First-principles data

Crystal  Symmetry  Case  Method  Result
Cs₂AgAuS₂  P-6m2, No. 187  -  PET-MAD-S 1.6 (machine-learned potential)  K_0 35 GPa
ZnSc₂GeN₄  I-42m, No. 121  on the lattice of ZnIn2GeN4  HSE06 hybrid DFT  calculated direct gap E_g,dir 3.840 eV